DFT results

Al2S3 (C2/m), (100) surface, 7.4 Å film by DFT (LDA) => E_vac − E_CBM 4.86 eV
BiTeS (#12), (010) surface plane, d_slab = 4.3 Å by rMS-RPBEl => E_vac − E_CBM 4.02 eV
low cristobalite (silica), (001) surface plane, d_slab = 7.0 Å by SCAN => E_vac − E_CBM 4.23 eV [experiment: SiO2 (amorphous): electron affinity = 0.9 eV (300 K, approximate)]
MgPSe3 (#148), atomically thin sheet, 1-layer slab by DFT (LDA) => E_vac − E_CBM 4.06 eV
CsRbCd2P2 (P-3m1), (11-20) surface, 4.4 Å film by DFT-PBEsol => E_vac − E_CBM 1.18 eV
MgSnN2 (magnesium tin nitride), slab model of the (100) surface, ~9 Å thick ({10-10} of the parent hexagonal lattice) by DFT-PBEsol => E_vac − E_CBM 4.48 eV
monoclinic zinc diarsenide, (001) surface plane, d_slab = 3.9 Å by HSE12 => E_vac − E_CBM 4.33 eV
BaZrO3 (barium zirconate) (#167), (11-20) surface plane, d_slab = 8.9 Å by HISS => E_vac − E_CBM 1.70 eV